Simulation summary

Hg₅SSeTe₃ [R3m, rhombohedral] was studied in PET-OMAD-S (machine-learned potential), where its energy of formation equals -0.13 eV/atom.
Zr₃SSe₅ [Cm, monoclinic] was studied in rev-vdW-DF2, where its energy of formation equals -1.42 eV/atom.